DFT results

Calculations on Al3GaSe2S2 (Pm) with DFT-r2SCAN (remark: doubtful: it includes the strain energy of another functional's geometry) yield a mixing enthalpy with respect to P2/m Ga2SeS and P2/m Al2SeS of -10.96 meV/atom.